Simulation summary

Within r2SCAN+rVV10, beta′-molybdic oxide is found to have a magnetic moment of 0.00 μB per atom. ScNi (Pm-3m, #221) was studied in r²SCAN, where its magnetic moment equals 0.00 μB per atom.